First-principles data

| formula | symmetry | case | theory | result |
|---|---|---|---|---|
| WO2Cl2 | Pmc21 | -3% biaxial strain in the (100) plane, other dimensions held | r2SCAN+rVV10 | average nearest-neighbour interatomic distance 1.979 Å; minimum distance from W to its nearest neighbors 1.752 Å; distance from tungsten to the furthest atom in its first coordination sphere 1.784 Å |
| InSc2Ag | P4/mmm, tetragonal | in the unit cell of MgSc2In | r2SCAN meta-GGA | average nearest-neighbour interatomic distance 3.135 Å; average nearest-neighbor distance at the 12-coordinate Ag site 3.170 Å |
| TiHfCN | Pmm2 | on the lattice of TiNbCN | r2SCAN meta-GGA | average nearest-neighbour interatomic distance 2.202 Å; average nearest-neighbor distance at the 6-coordinate Hf site 2.241 Å |
| Ni3V2 | I4/mmm, tetragonal | in the unit cell of V2Pd3 | r2SCAN meta-GGA | average nearest-neighbour interatomic distance 2.676 Å; average nearest-neighbor distance at the 12-coordinate Ni site 2.717 Å |